Calculated properties

Crystal & Space group & System & Theory & Formation energy [eV/atom] & experimental value \\
\hline
Fe3Ni & P4/mmm & - & r2SCAN meta-GGA & -0.04 & - \\
InGa$_{2}$AlO$_{6}$ & R3, no. 146 & - & r2SCAN meta-GGA & -2.28 & - \\
BiGaO$_{3}$ & P6$_{3}$/mmc, no. 194 & - & r2SCAN meta-GGA & -1.54 & - \\
Hf2GeN4 & Pnma & - & r2SCAN meta-GGA & -1.19 & - \\
BeSi$_{2}$Sb$_{2}$ & Cmc2$_{1}$, no. 36 & - & r2SCAN+rVV10 & 0.06 & - \\
Fe2GeO5 & Ima2 & - & HSE06 hybrid DFT & -1.67 & - \\
CuThNTe & P4/nmm, no. 129 & - & r2SCAN meta-GGA & -1.31 & - \\
Ca$_{2}$NiCoN$_{2}$ & P4$_{2}$/mcm, no. 132 & - & r2SCAN meta-GGA & -0.72 & - \\
Sr$_{2}$MgHgSn$_{2}$ & P3m1, no. 156 & - & r2SCAN+rVV10 & -0.65 & - \\
Zr$_{2}$TiO$_{6}$ & P2/c, no. 13 & - & r2SCAN+rVV10 & -3.67 & - \\
ZnSnSiO$_{5}$ & Pnnm, no. 58 & - & r2SCAN+rVV10 & -2.18 & - \\
NbPTe$_{3}$Se & P2, no. 3 & - & r2SCAN+rVV10 & -0.38 & - \\
ordered Bi$_{2}$Te$_{0.5}$S$_{2.5}$ & P2$_{1}$/m, no. 11 & - & r2SCAN+rVV10 & -0.41 & - \\
MnP-type FeS & Pnma & - & r2SCAN+rVV10 & -0.50 & FeS (pyrrhotite-α): formation enthalpy -100 kJ/mol, or -0.5182 eV/atom (298 K) \\
Ag$_{5}$S$_{3}$ & P2$_{1}$/m, no. 11 & - & r2SCAN+rVV10 & -0.02 & - \\
CoSc$_{2}$VN$_{4}$ & Pmn2$_{1}$, no. 31 & - & r2SCAN meta-GGA & -1.28 & - \\
Zn$_{3}$VO$_{5}$ & C2/m, no. 12 & - & r2SCAN+U & -1.89 & - \\
CuCo$_{2}$Se$_{3}$ & C2/m, no. 12 & - & r2SCAN+rVV10 & -0.25 & - \\
Sc$_{6}$Si & P2$_{1}$, no. 4 & - & r2SCAN meta-GGA & -0.25 & - \\
NiBSb2 & P-4m2 & - & r2SCAN+rVV10 & -0.05 & - \\
MgTe & Cmc2$_{1}$, no. 36 & - & r2SCAN+rVV10 & -0.96 & MgTe (phase not stated): formation enthalpy -209.3 kJ/mol (298.15 K) \\
Hf4ZrC5 & I4/m & - & r2SCAN meta-GGA & -1.07 & - \\
Sr$_{2}$CoTeSe$_{5}$ & Pnma, no. 62 & - & r2SCAN meta-GGA & -1.09 & - \\
Sr$_{2}$MgGe$_{2}$O$_{7}$ & P$\bar{4}$2$_{1}$m, no. 113 & - & r2SCAN meta-GGA & -2.61 & - \\
Co$_{2}$Ni$_{3}$In & Cm, no. 8 & - & r2SCAN meta-GGA & -0.05 & - \\
Sb$_{2}$B$_{4}$O$_{8}$(C$_{2}$O$_{4}$) & P2$_{1}$/c, no. 14 & - & r2SCAN+rVV10 & -1.89 & - \\
Pd$_{6}$B & C2/c, no. 15 & - & r2SCAN meta-GGA & -0.20 & - \\
Mg3SnP2Se2 & P1 & - & r2SCAN+rVV10 & -0.91 & - \\
CrFe$_{3}$As$_{3}$ & C2/m, no. 12 & - & r2SCAN+rVV10 & -0.09 & - \\
Sr2ZnI6 & P-1 & - & r2SCAN meta-GGA & -1.51 & - \\
PdHf$_{2}$O$_{5}$ & P$\bar{1}$, no. 2 & spin-unpolarized & r2SCAN meta-GGA & -2.93 & - \\
YFeC & Imma & - & r2SCAN meta-GGA & -0.18 & - \\